First-principles data

compound & space group & case & method & remark & result \\
\hline
ordered NbS₀.₅Se₁.₅ & P-3m1 & lattice parameters set to Mo₂SSe₃ values & PBE+D3(BJ) & doubtful & density of states N(E) averaged over approximately E_F ± 0.4 eV 0.740 states/eV per atom \\
scheelite-type yttrium chromate(V) & - & - & GGA-PBE & - & density of states N(E) averaged over approximately E_F ± 0.4 eV 0.341 states/eV per atom; spin polarization near the Fermi level 96.87 %; maximum local spin moment 0.762 μB \\
TaW3Ge2Si6 & Cm & - & GGA-PBEsol & - & density of states N(E) averaged over approximately E_F ± 0.4 eV 0.243 states/eV per atom \\
HfMn₆Sn₄Ge₂ & P6/mmm & - & SCAN & - & density of states N(E) averaged over approximately E_F ± 0.4 eV 0.463 states/eV per atom; spin polarization near the Fermi level -12.30 %; maximum local spin moment 2.587 μB \\